Calculated properties

r²SCAN+rVV10 predicts that ZnO(101̄0)-supported Co_3 (clean surface, wurtzite phase) (unreacted with the surface) (remark: this method missed its lab check; rests on an intact structure that is metastable against reacting with the surface) has a heaped or upright minus flat-lying energy difference of 0.95 eV. RPBE predicts that adsorbed In cluster of size n = 4 on Pt(111) (unreacted with the surface) (remark: the same calculation in r2SCAN+rVV10 missed its lab check) has a heaped or upright minus flat-lying energy difference of 1.05 eV.